* amorphous mixed oxide of indium, gallium and zinc in the atomic proportions 4:1:1, Ga atom (with a share of the trapped electrons; neighbours O at 1.94, 1.95, 1.97 and 2.19 Å; nearest metal In at 2.81 Å; 1.69 Å from the defect) at an O vacancy holding one H (charge -1; as H on metal; the missing O was bonded to 3 In and 1 Zn; nearest metals Ga at 1.7 Å, In at 1.7 Å, In at 2.5 Å, In at 2.9 Å and Zn at 3.2 Å): LAK ΔSCF on r²SCAN geometries (remark: not checked against measurements; a learned potential made the glass; metals trap two of the electrons, and in HSE06 such forms are almost never as stable as charge +1; without the cell's charged background, about 0.2 eV higher per unit of positive charge) core-electron binding energy shift ΔCEBE of Ga 2p from the Ga mean in the defect-free film -0.45 eV
* gas-phase cleavage of PH(OH)⁺ into PH and OH with charge retention on OH: ωB97M-V//ωB97X-D3(BJ) (remark: not checked against measurements) reaction energy for dissociation at 0 K 8.64 eV
* amorphous mixed oxide of indium, gallium and zinc in the atomic proportions 2:1:2, O atom (neighbours Ga at 1.84 Å (which has 4 O), Zn at 1.98 Å (4 O), Zn at 2.05 Å (3 O), Zn at 2.08 Å (4 O); 2.99 Å from the defect) at an O vacancy holding two H (charge 0; as two H on metals; the missing O was bonded to 1 In, 1 Ga and 2 Zn; nearest metals Zn at 2.0 Å, Zn at 2.0 Å, Ga at 2.5 Å, In at 2.8 Å and Zn at 3.1 Å): HSE06 on r²SCAN geometries (remark: such values missed their lab check; a learned potential made the glass; includes a lasting rearrangement of the glass; the sign means little, as η is near 1) ¹⁷O quadrupole coupling C_Q (eQV_zz/h) -2.59 MHz, electric field gradient asymmetry parameter 0.97
* diamond cubic Si (Fd-3m), Ge on Si's site next to Zn on Si's site, charge +1, spin 3/2, about C3v symmetry, nucleus: Si with 4 Si at 2.36 Å, 5.92 Å from the atom with the most spin, mean of 3 alike: HSE06 (remark: the ground state is unsure; probably depends on the cell's size; sensitive to the k-mesh) local spin population from Voronoi analysis 0.034 electrons, integrated s spin density inside the atomic PAW sphere 0.001 electrons, atomic p spin population ρ$_{p}$ (PAW sphere) 0.015 electrons, d-orbital spin population in the atom's PAW sphere 0.001 electrons
* alpha-quartz SiO$_{2}$ (P3$_{2}$21), Zr-vacancy pair (Zr$_{\mathrm{Si}}$–Vac$_{\mathrm{O}}$), charge +1, spin 1/2, about C1 symmetry, nucleus: O with 1 Si at 1.63 Å and 1 Zr at 1.89 Å, 4.57 Å from the atom with the most spin: HSE06 (remark: this charge is never the stable one) ¹⁷O hyperfine coupling (A$_{xx}$ + A$_{yy}$ + A$_{zz}$)/3 -0.98 MHz, anisotropic ¹⁷O hyperfine coupling constant b (A∥ = a + 2b) -2.16 MHz, nuclear quadrupole coupling constant of ¹⁷O -2.75 MHz, asymmetry parameter η 0.33, local spin population from Voronoi analysis 0.012 electrons, atomic p spin population ρ$_{p}$ (PAW sphere) 0.009 electrons
* a-Ta$_{2}$O$_{5}$ with a surface OH coverage of 4.7 per nm², reaction O-[C3H9Si]* + Hf(NMe2)4 → O-Hf(NMe2)3* + [C3H9Si]NMe2 (Hf(NMe2)4 = tetrakis(dimethylamido)hafnium) at a full inhibitor layer of (dimethylamino)trimethylsilane (bound by SiMe3(NMe2) + H* → SiC3H9* + C2H7N; 3.9 per nm²), less one molecule per cell,, 1.27 nm² surface unit cell, gas-phase pressure of 10 Pa: transition-state theory on ωB97M-V//r²SCAN+rVV10 (remark: not checked against measurements; from a constrained structure, not a true saddle; one patch of a glass that a learned potential made; the slab has a lower form; with estimated vibrations) log10 of the first-order rate constant for reaction of the adsorbed species, in s⁻¹, at 250 °C -6.8
* gaseous BH3(CO): PBE0-D3(BJ) dipole moment 1.33 D, E(HOMO) -9.59 eV, calculated energy difference between the LUMO and the HOMO 8.22 eV, ZPE correction to the electronic energy 96.3 kJ mol⁻¹, standard molar entropy at 298 K 250 J/(mol K), harmonic wavenumber of the strongest infrared band 2243 1/cm
* F-doped amorphous In-Zn-O (one F_O, In:Zn = 1:2), O site with Zn nearest neighbors at 1.88, 1.92, 1.94 and 2.12 Å before doping, E$_{C}$ − E$_{F}$ = 0, energies referred to ½F$_{2}$ and ½O$_{2}$: HSE06 (remark: a learned potential made the glass; not checked against measurements; one site in one model) formation energy of the defect in the +1 charge state -1.36 eV, formation energy of the defect in the -1 charge state 1.17 eV
* polar orthorhombic (Pca21) Hf0.5Zr0.5O2 with La on 6.25% of the cation sites and Ta on 6.25% of the cation sites, (001) film at -2% biaxial strain, one quasi-random Hf14Zr14La2Ta2O64 cell: HSE06 on r²SCAN+rVV10 geometries (remark: not checked against measurements) calculated band-gap energy (counting any defect levels) 5.2 eV
* O vacancy in amorphous In–Ga–Zn–O with a cation ratio In:Ga:Zn of 1:3:6, 154-atom supercell, sample 3, E$_{F}$ at the CBM, referenced to ½O$_{2}$: HSE06 (remark: a learned potential made the glass; not checked against measurements) E$_{form}$,min + E$_{mig}$ (long-range), charge +2 4.53 eV
* reaction CoCl$_{2}$(g) + e⁻ → CoCl⁺(g) + Cl(g) + 2e⁻: r²SCAN-D4//ωB97X-D3(BJ) (remark: not checked against measurements) minimum energy thermochemically required for the reaction at 0 K 13.04 eV
* amorphous mixed oxide of indium, gallium and zinc in the atomic proportions 2:3:1, Ga atom (bonded to 4 O at 1.83 to 1.93 Å), pristine structure from quench run 1: r2SCAN (remark: such values missed their lab check; a learned potential made the glass) NQCC C_Q for Ga-71 19.2 MHz, electric field gradient asymmetry parameter 0.17
* a-InGaZnO$_{4}$ obtained at a quenching rate of 3 K ps⁻¹, O atom (bonded to 2 In, 1 Ga and 1 Zn; 3.57 Å from the defect) at an O vacancy holding one H (charge -1; as H on metal; the missing O was bonded to 3 In; nearest metals In at 1.9 Å, In at 1.9 Å, In at 2.0 Å, Zn at 2.9 Å and Ga at 3.5 Å): r2SCAN (remark: not checked against measurements; a learned potential made the glass; metals trap two of the electrons, and in HSE06 such forms are almost never as stable as charge +1; includes a lasting rearrangement of the glass; without the cell's charged background, about 0.2 eV higher per unit of positive charge; with the core hole its sign may differ) O 1s BE shift (initial state only) vs. mean O BE of the defect-free film 0.16 eV, initial-state O 1s core-level binding energy shift relative to the same atom in the defect-free structure -0.01 eV
* single gas-phase pair of neutral O and Ga atoms, most stable electronic state found, E = 0 for the dissociated atoms: scalar-relativistic PBE0 (remark: not checked against measurements) E$_{int}$ at R = 0.9 Å 55.74 eV, E$_{int}$ at R = 1 Å 31.18 eV, E$_{int}$ at R = 1.1 Å 15.87 eV, E$_{int}$ at R = 1.2 Å 6.594 eV, E$_{int}$ at R = 1.3 Å 1.182 eV, E$_{int}$ at R = 1.4 Å -1.817 eV
* defect complex of an oxygen vacancy and an added nitrogen atom near the a-Al$_{2}$O$_{3}$/a-InGaZnO$_{4}$ heterointerface, depth in a-Al$_{2}$O$_{3}$ = 0.4 Å, relative to interface 2: HISS (remark: one site in one model; includes a wider rearrangement of the stack; not checked against measurements) binding energy of N relative to a free N atom (positive if bound), charge state +1 before and after binding 4.06 eV
* ferroelectric orthorhombic HfO$_{2}$, interstitial Cr atom (Cr$_{\mathrm{i}}$): DD-RSH-CAM (remark: a lower state may be missing; this method missed its lab check on levels) zero-phonon line for hole capture in charge state +2 4.57 eV, lattice reorganization energy λ (h⁺ capture, initial q = +2) 2.55 eV, mean phonon energy ħω for hole capture at q = +2 51 meV, classical barrier for nonradiative hole capture in charge state +2 0.40 eV, luminescence peak if a centre of charge +2 captures a hole radiatively 2.02 eV, emission bandwidth at room temperature for hole capture by a center of charge +2 0.98 eV
* polar orthorhombic (Pca21) ZrO2 with Al on 6.25% of the cation sites and compensating vacancies on 1.56% of the O sites, clamped to the polar phase's (111) plane at -1% biaxial strain, in its own lowest orientation, one quasi-random Zr30Al2O63 cell: r2SCAN (remark: not checked against measurements; the polar phase is strongly distorted; the best-oriented polar phase is strongly distorted) energy relative to the polar orthorhombic Pca2_1 film 0.0 meV per formula unit
* cubic BAs, interstitial O atom (O$_{\mathrm{i}}$), electrically neutral, 1x10^20 defects/cc: r²SCAN + T-matrix and Boltzmann transport (remark: this method missed its lab check; rough, as an atom is too loosely held to be harmonic) ⟨τ$_{ph}$-def⁻¹⟩ at 1.5 THz 14 ns⁻¹, ⟨τ$_{ph}$-def⁻¹⟩ at 2 THz 0.65 ns⁻¹, ⟨τ$_{ph}$-def⁻¹⟩ at 3 THz 2.4 ns⁻¹, ⟨τ$_{ph}$-def⁻¹⟩ at 4 THz 21 ns⁻¹, ⟨τ$_{ph}$-def⁻¹⟩ at 6 THz 41 ns⁻¹, ⟨τ$_{ph}$-def⁻¹⟩ at 8 THz 36 ns⁻¹
* amorphous mixed oxide of indium, gallium and zinc in the atomic proportions 1:1:4, Ga atom (with a share of the trapped electrons; neighbours O at 1.88, 1.96 and 2.00 Å; nearest metal In at 2.77 Å; 4.32 Å from the defect) at an O vacancy holding one H (charge -1; as H on metal; the missing O was bonded to 1 In and 2 Zn; nearest metals Zn at 1.9 Å, Zn at 1.9 Å, In at 2.5 Å, Zn at 3.0 Å and Ga at 3.1 Å): r²SCAN ΔSCF (remark: not checked against measurements; a learned potential made the glass; metals trap two of the electrons, and in HSE06 such forms are almost never as stable as charge +1; includes a lasting rearrangement of the glass; without the cell's charged background, about 0.2 eV higher per unit of positive charge) core-electron binding energy shift ΔCEBE of Ga 2p from the Ga mean in the defect-free film 0.06 eV
* Si-doped t-ZrO$_{2}$ (P42/nmc) at 12.5% of cation sites, with dopants filling successive neighbouring cation planes perpendicular to the polar-phase b axis, Zr$_{28}$Si$_{4}$O$_{64}$ cell at its equilibrium lattice parameters: PBEsol (remark: the same calculation in r2SCAN+rVV10 missed its lab check) average clamped static dielectric constant 30.2, lowest eigenvalue of the clamped static dielectric tensor 27.3, intermediate principal static dielectric constant (strain-clamped) 28.7, largest principal static dielectric constant at fixed strain 34.5
* Al on Ta's site in amorphous Ta39Al14N47, mean over sites: RPBE on r²SCAN geometries (remark: not checked against measurements; a learned potential made the glass) ΔE$_{sub}$, reference: bulk Al, bulk Ta 0.76 eV
* β-Si$_{3}$N$_{4}$(0001) surface bearing 6.0 OH and 6.0 NH per square nanometer, ordered monolayer of the silanetriol C18H40O3Si (O-H* + R-Si(OH)3 → O-Si(OH)2R* + H2O, R = octadecyl), 2 × 10¹⁴ molecules/cm², 1 per cell: rev-vdW-DF2 (remark: not checked against measurements; the silanes aren't cross-linked) grafting energy per molecule from the vapour onto the ungrafted surface (favourable when negative) -2.05 eV, area-normalised energy of reaction between the uncoated substrate and the vapour (negative when exothermic) -4.1 eV/nm²
* clean ruthenium (0001) surface, dicarbonyl(cyclopentadienyl)cobalt adsorbed on a full inhibitor layer of bis(dimethylamino)dimethylsilane (bound by SiMe2(NMe2)2 → SiC6H17N2* + ½ H2; 1.9 per nm²), less one molecule per cell,, 1.57 nm² surface unit cell, gas-phase pressure of 10 Pa: transition-state theory on optB88-vdW//r²SCAN+rVV10 (remark: not checked against measurements; with estimated vibrations) log10 of the equilibrium site occupancy (fraction of sites) by the intact molecule at 250 °C, neglecting reactions 0.0
* cubic Rh (Fm$\bar{3}$m), bound vacancy–iodine pair, I coordinated by 12 Rh, vacancy formation energy included, I referenced to gas-phase I2: PBEsol on rescaled r²SCAN geometries (remark: not checked against measurements) solution energy E$_{sol}$ excluding zero-point energy 2.17 eV, energy of solution corrected for zero-point vibrations using r2SCAN frequencies 2.19 eV
* gaseous InF3(py), name: trifluoro(pyridine)indium: ωB97M-V without VV10//ωB97X-D3(BJ) (remark: not checked against measurements) mean static electronic polarisability 13.8 Å³
* gas-phase reaction Ti(OH) → Ti + OH: a collision-limit estimate on CCSD(T)//PBE0-D3(BJ) (remark: not checked against measurements; a ground state's spin is unsure) common logarithm of an upper bound on the high-pressure-limit rate constant in s⁻¹ at 200 °C -30.6, common logarithm of an upper bound on the high-pressure-limit rate constant in s⁻¹ at 300 °C -22.5, common logarithm of an upper bound on the high-pressure-limit rate constant in s⁻¹ at 400 °C -16.9
* dissociation of TaF$_{5}$(CO) into TaF$_{4}$(CO) and F in the gas phase: PBE0-D3(BJ)//ωB97X-D3(BJ) (remark: not checked against measurements) BDE(0 K) 5.66 eV
* glassy AlOF, ligand transfer F* + Sn(acac)2 → acac* + SnF(acac), which hands acac to a top Al atom (originally bonded to 4 F and 2 O), 1.39 nm² slab cell: r²SCAN+rVV10 (remark: this method missed its lab check on barriers; a lower path may exist; one site of one small amorphous model; the product has a lower form; the saddle covers only part of the step; the saddle may be that of another motion; the starting site has a lower form) E$_{a}$,overall (largest rise from any state to a later one, incl. desorption) 3.06 eV
* amorphous Ga-Zn-O with Ga:Zn = 1:1, Ga atom (bonded to 4 O at 1.80 to 1.92 Å), pristine structure from quench run 2: HSE06 on r²SCAN geometries (remark: such values missed their lab check; a learned potential made the glass) NQCC C_Q for Ga-71 -13.2 MHz
* beta-Ga$_{2}$O$_{3}$, Na replacing Ga (Na$_{\mathrm{Ga}}$), charge -1, spin 1/2, on the Ga site with 6 O at a mean 2.00 Å, about C1 symmetry, nucleus: Ga with 4 O at 1.81 to 1.90 Å, 1.9 Å from the atom with the most spin: DD-PBE0 on HSE06 geometries e²qQ/h for ⁶⁹Ga 26.7 MHz, local spin population from Voronoi analysis -0.005 electrons
* gas-phase reaction BHCl2 → BCl2 + H: CCSD(T)//PBE0-D3(BJ) (remark: not checked against measurements) reaction enthalpy at 298 K 437.8 kJ mol⁻¹
* CH$_{2}$F$_{2}$ on hydroxylated anatase TiO$_{2}$(001) with 4.7 terminal OH per nm², adsorbed as the whole molecule, 0.78 per square nanometre: r²SCAN+rVV10 (remark: the real surface's reconstruction is left out) surface deformation energy 0.02 eV, adsorbate distortion energy 0.01 eV, interaction energy (E$_{int}$) of the distorted fragments, adsorbate and surface -0.41 eV, E$_{c}$^nl contribution to E$_{ads}$ -0.15 eV, adsorption ΔZPE 0.02 eV, harmonic wavenumber of the highest-frequency adsorbate mode 3141 1/cm